Calculated properties

compound & symmetry & system & functional & remark & result \\
\hline
fluorine incorporated in place of oxygen in an amorphous oxide of In, Ga and Zn in the atomic ratio 3:2:1 & - & 4-fold O site, pre-defect distances 1.98/2.11 Å to Ga and 2.12/2.19 Å to In & DD-PBE0 & a learned potential made the glass; not checked against measurements; one site in one model & Fermi level, counted upwards from the conduction band minimum, at which the ion takes two electrons and parts into a neutral O vacancy and a distant ion (charge +1) 0.22 eV \\
amorphous InGaZnO$_{4}$ with 6.9 OH/nm² & - & band of the wag of SiH2 bonded to two O (mixed with the antisymmetric Si-O stretch of O bonded to Ga and Si; one mode per cell) at the reacting site after the step O-H* + O-SiH2(NHtBu)* → (O)2SiH2* + tBuNH2 (earlier: SiH2(NHtBu)2 binds at O-H and loses NHtBu as tBuNH2), in-plane cell area of 1.2 nm² & rev-vdW-DF2 & not checked against measurements; one small patch, and a learned potential made the glass; the product may have lower forms & IR intensity per cell with the field normal to the surface 0.1 km/mol \\
RuSi & Pm$\bar{3}$m & vacancy-mediated migration of vanadium, replacing ruthenium, with a ruthenium-site vacancy as its partner & optB86b-vdW on r2SCAN geometries & not checked against measurements & solute–vacancy binding enthalpy at 0 K (positive when the pair is bound) -0.16 eV \\
CH$_{2}$CHCH$_{2}$ on Si-precovered (7.8 nm⁻²), Si-terminated NiSi$_{2}$(111) & - & in-plane cell area 1.15 nm² & rev-vdW-DF2 & this method missed its lab check on clean surfaces; the surface itself rearranges & formation energy with CH$_{4}$(g) and H$_{2}$(g) as reference states 1.79 eV; ΔΔE_ads vs. clean surface (positive = weaker binding) -0.41 eV \\
SnO$_{2}$ (P42/mnm) doped on the O site at an atomic ratio I/(I+O) of 3.12% (1.7×10²¹ cm⁻³) & - & neutral dopant array, unrelaxed cell (undoped r2SCAN lattice), site symmetry m, SOC off & r2SCAN & not checked against measurements; the host is distorted throughout the cell; another form is close in energy, and other methods may prefer it & impurity potential seen by electrons 1.90 eV from E$_{C}$ at a crystal momentum transfer of 0.82 Å⁻¹ (rms matrix element × V$_{cell}$) 37 eV Å³ \\
La$_{2}$Si$_{2}$O$_{7}$ glass & - & reaction Si-O + H2S → Si-SH + H-O of one molecule with one Si-O bond, at one 1.61 Å bond picked for a low transition state, with the attacked Si bonded to 4 O, and the leaving O to 1 Si and 2 La at angles of 99° and 109° to the bond, with the molecule beside it, before it reacts & r2SCAN+rVV10 & a learned potential made the glass; other bonds change too & r(Si_attacked–O_leaving) 1.61 angstrom; distance between the attacked Si and the S of the molecule 3.02 angstrom; interatomic distance between the reacting molecule's S and the migrating H 1.34 angstrom; leaving O–transferred H separation 2.51 angstrom \\
ZrO$_{2}$:Sc (Pca2₁, 12.5% cation-site substitution, 3.12% of O sites vacant for charge balance) & - & on a (001) polar-phase template at 0% epitaxial strain, in its own energetically favored orientation, one Zr$_{28}$Sc$_{4}$O$_{62}$ quasirandom configuration & LDA & not checked against measurements & shortest pseudocubic lattice parameter 5.025 angstrom; middle pseudocubic lattice parameter 5.050 angstrom; longest pseudocubic lattice constant 5.148 angstrom \\
NH$_{2}$/NH-terminated amorphous Si$_{3}$N$_{4}$ (4.3 NH$_{2}$/nm², 4.3 NH/nm²) & - & band of the symmetric N-H stretch of NH2 bonded to Si (2 modes per cell) at the reacting site before the step N-H* + Hf(NMe2)4 → N-Hf(NMe2)3* + HNMe2, in-plane cell area of 1.2 nm² & r2SCAN+rVV10 & such values missed their lab check in r2SCAN+rVV10; one small patch, and a learned potential made the glass & harmonic wave number of the lowest-energy mode in the band 3480 1/cm; maximum harmonic wavenumber among the band's modes 3501 1/cm \\
rutile SnO2 & P42/mnm & In on Sn's site next to interstitial H, charge +1, spin 1/2, about C1 symmetry, nucleus: Sn with 6 O at 2.04 to 2.09 Å, 4.78 Å from the atom with the most spin & PBEsol on HSE06 geometries & - & net spin within the atom's Voronoi cell -0.001 electrons \\
InP (space group F-43m) doped with 6.1×10²⁰ cm⁻³ Ca occupying 3.12% of the In sublattice & - & periodically repeated neutral impurity, at the pure host's r2SCAN+rVV10 lattice constants, SOC not included & TASK on r2SCAN geometries & not checked against measurements & impurity scattering potential for holes (rms matrix element times cell volume) at q = 0.53 Å⁻¹ and 0.23 eV from the valence band edge 51 eV Å³ \\
bulk AlSb (F-43m) in which Se substitutes for 6.25% of the Sb (N_Se = 1.1×10²¹ cm⁻³) & - & periodically repeated neutral impurity, at the pure host's r2SCAN+rVV10 lattice constants, SOC not included & TASK on r2SCAN geometries & the same calculation in HSE06 missed its lab check; the sampled k-points may miss some valleys & electron optical effective mass (undoped host, same electron concentration, jellium background) 0.420 m_0; Drude plasma frequency of the pristine host with the same electron concentration and a uniform compensating background 1.88 eV \\
Ge & - & Sb–vacancy complex (SbGe–VGe), experimental lattice parameters, q = 0, S = 1/2, approximately Cs symmetry & DD-PBE0 on HSE06 geometries & - & total net spin on germanium atoms 0.99 electrons; total net spin on antimony atoms 0.01 electrons \\
a free-standing (001) film of 6 cation layers cut from polar orthorhombic (Pca21) ZrO2 & - & polar axis c, 1×2 cell, with 2 × (OH⁻ added on the positive face and H⁺ added on the negative face), doped with 1 N for O and 1 F for O per 53 Å² cell, dopants in the outermost cation layer at the polarization's positive face & one-shot HSE06 on r2SCAN+rVV10 orbitals and geometries & not checked against measurements; includes a lasting rearrangement of the host; sensitive to the arrangement of H; the k-mesh can miss a band edge & ionization energy at the positive polar face 7.07 eV; IP on the negative side of the polarization 6.66 eV; electron affinity (EA) on the face with positive polarisation charge 1.83 eV; P− surface electron affinity 1.42 eV; calculated electronic band gap (counting any surface states) 5.24 eV \\
initially clean bixbyite Y$_{2}$O$_{3}$(111) with 6.2 O atoms per nm² each replaced by 2 Br & - & removal of one surface atom as YBr3(g), surface area of 1.94 nm² per cell & HSE06//r2SCAN+rVV10 & not checked against measurements; a rebuilt layer, which a real surface needn't reach; an upper bound & E$_{removal}$ (easiest site found, any ligands from the surface) 1.75 eV \\
an O vacancy with added 2 F near the interface of SiO2 on the polar faces of 4H-SiC (model 3) & - & 0.8 Å into the amorphous SiO2 from interface 1, the Si face, (0001), of 4H-SiC against SiO2 & HSE06 & one site in one model & total spin magnetization in charge state 0 0.00 μB \\
Hf substituting for one Ni atom 1.7 Å beneath the (100) surface of ferromagnetic Ni & - & - & BEEF-vdW on rescaled rev-vdW-DF2 geometries & the same calculation in rev-vdW-DF2 missed its lab check on pure metals & formation energy of substitutional Hf on the Ni site, referenced to solid Hf and ferromagnetic solid Ni -1.37 eV; E$_{segr}$ from a like site at 5.2 Å depth to this site (negative if exothermic) -0.16 eV \\
Ge on Si's site near the interface of SiO2 on Si0.5Ge0.5(001) strained to Si & - & 3.0 Å into the amorphous SiO2 from interface 1, at a site bonded to 4 O, Fermi level at the VBM of Si0.5Ge0.5, against Ge and Si & r2SCAN & one site in one model; not checked against measurements & defect formation energy in charge state 0 3.84 eV \\
monoclinic Ga$_{2}$O$_{3}$ & - & vacancy–vacancy complex (VO–VO), charge +1, spin 1/2, on the O site with 3 Ga at a mean 1.91 Å and the O site with 3 Ga at a mean 1.87 Å, about C1 symmetry, nucleus: Ga with 4 O at 1.83 to 1.91 Å, 5.79 Å from the atom with the most spin & PBEsol on HSE06 geometries & this charge is never the stable one; the isotropic part lacks core polarization & Fermi contact term for ⁶⁹Ga 59.9 MHz; b(⁶⁹Ga) (axial hf term, A∥ = a + 2b) 1.72 MHz \\
zircon-type ZrSiO$_{4}$ & - & Al–P complex (AlSi–PSi), charge +1, spin 1/2, about Cs symmetry, nucleus: O with 1 Si at 1.63 Å and 2 Zr at 2.12 to 2.31 Å, 2.79 Å from the atom with the most spin, mean of 2 alike & HSE06 & - & ¹⁷O A-tensor eigenvalue of smallest magnitude 0.23 MHz; intermediate-magnitude principal value of the ¹⁷O hyperfine tensor 0.38 MHz; oxygen-17 hyperfine interaction tensor eigenvalue farthest from zero -17.1 MHz; A$_{iso}$^core(¹⁷O) 4.61 MHz \\
initially clean Si(100)-p(2×2) buckled-dimer surface with Cl at a coverage of 10.2 × 10¹⁴ cm⁻² & - & one impact of a neutral 50 eV Ar atom, 0° incidence, aimed 0.1 Å from the midpoint of the widest opening between the uppermost atoms, line of flight 0.29 Å from a Cl atom lying 1.1 Å beneath the top and 0.60 Å from a Si atom lying 3.0 Å beneath the top, T$_{slab}$ = 0 K, depths below the topmost host atom (negative above) & r2SCAN molecular dynamics & one trajectory, not a mean & ΔPE at 0.8 fs -0.01 eV; ΔPE at 5 fs 0.08 eV; ΔPE at 9.2 fs 1.17 eV; ΔPE at 13.5 fs 8.06 eV; ΔPE at 18.8 fs 25.44 eV; ΔPE at 20.1 fs 24.08 eV \\
c-SrTiO$_{3}$:Ta (Pm-3m) with Ta_Ti on 12.5% of Ti sites, 2.1×10²¹ cm⁻³ & - & periodically doped with neutral impurities, r2SCAN cell parameters from before doping, excluding SOC & LAK on r2SCAN geometries & not checked against measurements; forms that distort the whole host were lower & doped-to-undoped band velocity ratio at the Fermi surface, corrected for supercell band folding 1.04; unfolded spectral weight at the Fermi level 99 %; Ta-projected weight of the band at E$_{F}$ 6.3 %; replaced-atom character of the undoped band at the Fermi surface 12 % \\
bare amorphous Al$_{2}$O$_{3}$ substrate & - & surface Al atom (bonded to 3 O, and to S of the adsorbate; level with the adsorbate-free surface's top heavy atom) beside reacted EtSH (split into C2H5S (on Al) and H (on O)), surface coverage 0.90 nm⁻² & r2SCAN ΔSCF on r2SCAN+rVV10 geometries & its lab check passed, but had no case like this; one small patch, and a learned potential made the glass; other products may be lower & E$_{B}$(Al 2p3/2) − E$_{B}$(substrate Al 2p3/2) -0.68 eV; initial-state contribution to the Al 2p3/2 core-level shift relative to the substrate peak -0.71 eV; final-state component of the Al 2p3/2 CLS (referenced to the substrate line) 0.03 eV \\
clean InP (110) & - & reaction Al (adatom) + In (top layer) → Al (top layer) + In (adatom) (an adatom's exchange into the top layer), A = 1.47 nm² per surface cell & RPBE//r2SCAN+rVV10 & not checked against measurements & reverse activation barrier, largest minimum-to-saddle rise 1.76 eV \\
hydroxylated monoclinic HfO2(-111), with 2.3 terminal OH and 2.3 bridging OH per nm² & - & C atom (in C3NiO3; bonded to O and Ni, and to Hf of the surface) of the adsorbed product of the step Ni(CO)4 → Ni(CO)3* + CO, coverage 0.76 per nm² & PBEsol ΔSCF on r2SCAN+rVV10 geometries & not checked against measurements; the product may have lower forms; less sure, as electrons probably drifted into a level that the hole pulls down & C 1s binding energy shift relative to C bonded to O and Ni in gas-phase Ni(CO)$_{4}$ -1.70 eV \\